Calculated properties

cleavage of iodine from surface-bound SiH2I, with SiH2 and I both staying adsorbed, on Mo3Si(110) terminated by silicon by harmonic transition-state theory on rev-vdW-DF2 (remark: this method missed its lab check on barriers) → log10 of the forward rate constant in s⁻¹ at 200 °C 10.8, log10 of the forward rate constant in s⁻¹ at 300 °C 11.1, log10 of the forward rate constant in s⁻¹ at 400 °C 11.4, common logarithm of the rate constant of the back reaction in s⁻¹ per site, at 300 °C and unit coverages 7.6